crystal, symmetry, method, ωp [eV], root-mean-square Fermi velocity [×10⁵ m/s], λ × ρ0 [×10⁻¹⁶ Ω m²], "ωp,min [eV]", max. plasma freq. [eV], ρ × λ (best axis) [×10⁻¹⁶ Ω m²]
Al1 Li1 Si2 Th1, I4̄m2, r²SCAN, 4.80, 7.19, 16.6, 3.67, 6.49, 9.87
Cu1 Fe1 Ni4, Pmmm, r²SCAN, 6.06, 3.58, 7.30, 5.63, 6.81, 4.64
Ba3 In4 Sr7, C2/m, r²SCAN, 0.91, 1.51, 98.7, 0.80, 0.99, 84.5
Cu1 S5 Sr2 Zr1, Cmc2₁, r²SCAN, 1.71, 2.63, 46.5, 0.38, 2.51, 22.9